Simulation summary

## monoclinic ZrO2 (P21/c), N on O's site next to N on O's site, charge -1, spin 1/2, on the O site with 4 Zr at a mean 2.21 Å and the O site with 4 Zr at a mean 2.21 Å, about Ci symmetry, nucleus: Zr with 6 O at 2.07 to 2.27 Å and 1 N at 2.27 Å, 2.27 Å from the atom with the most spin, mean of 2 alike
HSE06 results
remark: this charge is never the stable one
⁹¹Zr nuclear quadrupole coupling constant (NQCC): -20.4 MHz
η_EFG: 0.40
integrated spin magnetization in the atom's Voronoi volume: 0.009 electrons
s-projected spin magnetization within the atom's PAW sphere: 0.002 electrons
PAW-sphere p spin population of the atom: 0.002 electrons
d-projected spin magnetization within the atom's PAW sphere: 0.003 electrons

## In-Ga-Zn oxide (amorphous, 2:1:1 metal atomic ratio), Zn atom (neighbours O at 1.94, 1.97, 2.01 and 2.17 Å; H at 1.85 Å; nearest metal Zn at 2.91 Å; 1.85 Å from the defect) at an O vacancy with one H 2.6 Å away (charge -1; as H on metal; the missing O was bonded to 1 In, 1 Ga and 2 Zn; the metals nearest to the vacant site are Ga at 1.6 Å, In at 1.7 Å, Zn at 2.2 Å, Zn at 2.3 Å and Zn at 3.6 Å)
r2SCAN results
remark: not checked against measurements; a learned potential made the glass; metals trap two of the electrons, and in HSE06 such forms are almost never as stable as charge +1; without the cell's charged background, about 0.2 eV higher per unit of positive charge; with the core hole its sign may differ
initial-state contribution to the Zn 1s binding energy shift from the average over Zn atoms in the defect-free film: 0.11 eV
change in the atom's initial-state Zn 1s binding energy on introducing the defect: 0.40 eV

## Pt monomer at a close-packed step on Rh(100)
transition-state theory on r²SCAN+rVV10 with PBEsol's prefactor results
remark: this method missed its lab check on barriers; the program warned about an electronic state; the slab's magnetism may be an artefact
hop frequency per pathway for crossing the descending step at 25 °C: 4.1e-10 s⁻¹
hop frequency per pathway for crossing the descending step at 100 °C: 9.6e-06 s⁻¹
hop frequency per pathway for crossing the descending step at 250 °C: 0.92 s⁻¹
hop frequency per pathway for crossing the descending step at 400 °C: 530 s⁻¹

## reaction WOCl4* → WCl4* + O* on Si-terminated tetragonal WSi2(112) precovered with 4.8 CH3 per nm², 1.24 nm² cell
harmonic transition-state theory on optB88-vdW//rev-vdW-DF2 results
remark: the same calculation in rev-vdW-DF2 missed its lab check on clean surfaces' barriers; may be too fast, as any rise to the separated fragments isn't counted
log10 of the reactive sticking probability at 300 °C, assuming no blocking by the layer: -8.3